Q: What does DFT-PBEsol give for a neutral Cu vacancy defect (Vac_Cu) (site 1 of 3) in Cu₅Rh₃ (R3̄m) (32-atom host supercell)?
A: The density of states within about 0.4 eV of the Fermi energy is 0.985 states/eV per atom.

Task: estimate the PET-OMat-S (machine-learned potential) result for a neutral Ta vacancy defect (Vac_Ta) (next to 7 Ta and 7 W) in W₅Ta₇ (Cmmm) (W-rich environment, 24 atoms per supercell).
Answer: E_form 3.85 eV